Calculated properties

CoAl [P3m1] by HSE => magnetization M 0.84 μB per atom
WVO4 [Pbcn] by HSE (remark: not the ground state) => magnetization M 0.50 μB per atom
Fe5Co3Pt2 [P4/mmm], (101) surface, 10.8 Å film by GGA-PBEsol => magnetization M 2.02 μB per atom
B19 TiAu [Pmma], (100) surface, 9.2 Å film by r²SCAN => magnetization M 0.71 μB per atom
PdNi4, (100) film, about 7 Å thick ({211} on the underlying cubic axes), with Pt for the outermost Ni by GGA-PBEsol => magnetization M 0.51 μB per atom
CoPdNi₃ (112̄0) surface [R3m], film 7.6 angstroms in thickness by r²SCAN => magnetization M 0.90 μB per atom
Co₃Si (001) surface [Cmcm], film 10.9 angstroms in thickness by r²SCAN+rVV10 => magnetization M 1.04 μB per atom
Co₂Ni₂Cu₃ (101̄1) surface [R3̄m], film 8.5 angstroms in thickness by r²SCAN => magnetization M 0.76 μB per atom
SrCoNi₂ (112̄0) surface [R3̄m], film 8.0 angstroms in thickness by GGA-PBEsol => magnetization M 0.60 μB per atom
BaNiF₆, (11-20) film, ≈11 Å thick, F → Br substitution at the outermost F sites by r²SCAN => magnetization M 0.21 μB per atom
LiAg₃Ru₂O₆ (010) surface [C2/m], film 8.9 angstroms in thickness by GGA-PBEsol => magnetization M 0.17 μB per atom
VSn₂PtS₇Te [Cm] by rMGGAC => magnetization M 0.12 μB per atom